| crystal | symmetry | theory | result |
|---|---|---|---|
| monoclinic K$_2$CuUCl$_8$ | P2/m | r2SCAN+U | copper site moment -0.17 μB; uranium site moment 1.30 μB |
| monoclinic FeCuSb$_6$ | C2/m | DFT (r2SCAN) | iron site moment 0.70 μB |
| triclinic FeTcF$_6$ | P-1 | r2SCAN+U | iron site moment 3.48 μB; technetium site moment -1.71 μB |
| rhombohedral RbLi₂PuBr₆ | R3, #146 | r2SCAN+rVV10 | plutonium site moment 4.81 μB |